First-principles data

Pd5Se2 (space group C2/c)
functional: RPBE
remark: −0.27 eV on another face
energy of sulfur adsorption with the revised Perdew–Burke–Ernzerhof (RPBE) functional: -0.51 eV

Cu3As (tricopper arsenide) (space group No. 59), (100) face, slab: large
functional: RPBE
energy of sulfur adsorption with the revised Perdew–Burke–Ernzerhof (RPBE) functional: -0.83 eV